Simulation summary

At the PET-OMat-S (machine-learned potential) level, Sc4AuAg2Cd [R-3m] (+2% uniaxial strain along [0001]) shows a volume of 20.8 Å3/atom. At the r²SCAN+D3(BJ) level, ordered GaTe0.375Se0.625 [P3m1, no. 156] ((0001) biaxial strain, ε = +4.5%) shows a volume of 28.4 Å3/atom. According to GGA-PBEsol, HfTa2Cu3Zn6 [Cmm2, no. 35] (remark: without LO-TO splitting) has an ω_max(Γ) of 214 cm^-1. At the HSE06 hybrid DFT level, Au2NiSn [R3m, no. 160] shows a formation enthalpy of 0.04 eV atom⁻¹.